First-principles data

- CaZn4Si3 (P4/mmm, No. 123): DFT-r2SCAN density of states within about 0.2 eV of the Fermi level 0.184 states/eV per atom
- WRu3Al2 (P4/mmm, No. 123), -1% biaxial strain in the (100) plane: DFT-PBEsol volume 13.5 Å³/atom
- L12 Pt3Ag (Pm-3m, No. 221), +2% uniaxial strain along [110], other dimensions held: DFT-r2SCAN density of states within about 0.2 eV of the Fermi level 0.903 states/eV per atom, mean Fermi velocity 4.238 10⁵ m/s, energy relative to the unstrained cell 5.746 meV/atom, uniaxial stress, positive in tension 5.568 GPa
- Ba2CaSi6 (R-3, No. 148): DFT-HSE06 density of states within about 0.4 eV of the Fermi level 0.150 states/eV per atom
- trigonal BaSi2 (P-3m1), at 0.5 GPa: DFT-PBEsol density of states within about 0.2 eV of the Fermi level 0.378 states/eV per atom, mean Fermi velocity 5.773 10⁵ m/s, shear modulus (Hill average) 40.73 GPa, Young's modulus (Hill average) 99.69 GPa, elastic constant C11 123.7 GPa, elastic constant C12 39.20 GPa
- NiB (Cmcm, No. 63): DFT (LDA) density of states within about 0.2 eV of the Fermi level 0.276 states/eV per atom, mean Fermi velocity 4.575 10⁵ m/s
- Li3YAs2 (P-3m1, No. 164): DFT-PBEsol volume 17.0 Å³/atom
- GaAl2N3 (P63mc, No. 186): DFT-PBEsol (remark: without LO-TO splitting) top optical phonon 838 cm-1
- AgBS2 (I-42d, No. 122): DFT-r2SCAN (remark: doubtful) hole mass (harmonic mean over directions) 0.816 m_e
- W3VC4 (Cmm2): revTPSS energy of formation -0.25 eV/atom
- Cu2SiO4 (I-42d, No. 122), +1.6% biaxial strain in the (001) plane, other dimensions held: DFT-HSE06 (remark: doubtful) calculated band gap 2.56 eV
- Cd2Zn2STe3 (Pmm2, No. 25): DFT (LDA) (remark: doubtful: it includes the strain energy of another functional's geometry) energy of formation -0.42 eV/atom
- VBr2 (P-3m1, No. 164): DFT (LDA) largest spin moment on one atom 2.919 μB
- CoAl3 (Cmcm, No. 63): DFT-PBEsol (remark: without LO-TO splitting) top optical phonon 424 cm-1
- AlInGa4P4Sb2 (C2, No. 5): optB88-vdW (remark: doubtful: it includes the strain energy of another functional's geometry) energy of mixing from InGa2P2Sb and AlGa2P2Sb in the Imm2 structure -0.064 meV/atom
- KHf2N3 (P-3m1, No. 164): mBEEF calculated band gap 2.22 eV
- In2Ga3P3As2 (R3m, No. 160): DFT-HSE06 calculated smallest direct gap 0.958 eV
- Ag2MgHgF6 (R3, No. 146), on the lattice of Na2MgHgF6: SCAN+rVV10 calculated smallest direct gap 1.490 eV
- TiNbO4 (Cmmm, No. 65): DFT-PBEsol density of states within about 0.4 eV of the Fermi level 0.514 states/eV per atom, highest zone-centre vibration of the computed cell 660.5 cm⁻¹
- MgZnSb2O7 (C2): DFT (LDA) (remark: doubtful) hole mass (harmonic mean over directions) 2.442 m_e
- WTiS2Se2 (P3m1, No. 156): rVV10 density of states within about 0.2 eV of the Fermi level 0.321 states/eV per atom
- SrAgSn (P63/mmc, No. 194): DFT-PBEsol bulk modulus 43 GPa
- Sb2SiO5 (Cmc21): MACE-MPA-0 (machine-learned potential) volume 14.2 Å³/atom
- HfTiV2Ge2 (I4mm, No. 107): SCAN+rVV10 volume 15.4 Å³/atom